gallium(III) nitride (space group P6_3mc), hexagonal wurtzite, one-dimensional strain perpendicular to (11-20), lateral cell dimensions kept constant by DFT (r2SCAN) -> bond distance r_Ga–N (bond with the largest elongation, ε_tensile = 0%) 1.949 Å, bond distance r_Ga–N (bond with the largest elongation, ε_tensile = 1.2%) 1.959 Å, bond distance r_Ga–N (bond with the largest elongation, ε_tensile = 3%) 1.975 Å, bond distance r_Ga–N (bond with the largest elongation, ε_tensile = 6%) 2.005 Å, bond distance r_Ga–N (bond with the largest elongation, ε_tensile = 9%) 2.038 Å, bond distance r_Ga–N (bond with the largest elongation, ε_tensile = 12%) 2.074 Å